Calculated properties

Mg9Zr3ZnCu23 in P31m by vdW-DF-cx => average DOS within approximately ±0.4 eV of the Fermi level 0.415 states/eV per atom
MnFeB3 in Cmcm, (001) surface, 7.4 Å film by r2SCAN+rVV10 => net magnetization 0.8 μB/atom
Li4CuBr5 in R3m, Te substituting for Br (site 3 of 5), 1 in 15 by EV93 => theoretical widest DOS gap near the Fermi level E_F 2.656 eV, theoretical energy gap between occupied and unoccupied states 0.000 eV
CoIr7Ge8 in R3 by PBEsol => enthalpy of mixing ΔH_mix from the P213 end members CoGe and IrGe 10.38 meV per atom